Simulation summary

Compound; Case; Functional; Remark; Fermi level above the amorphous InGaZnO₄ VBM at which charge states +1 and -1 have equal formation energy [eV]
a Si vacancy with added 3 H near the interface of amorphous SiO2 on amorphous InGaZnO4; 1.8 Å into the amorphous SiO2 from interface 1; HISS; "one site in one model; includes a wider rearrangement of the stack; an unsure charge correction; the same calculation in HSE06 missed its lab check"; 1.82